Simulation summary

YCd4O(BO3)3 [Cm]
functional: r²SCAN
formation energy relative to the convex hull: 5 meV per atom
cohesive energy of the solid: 5.32 eV per atom
ρ: 5.67 g/cm3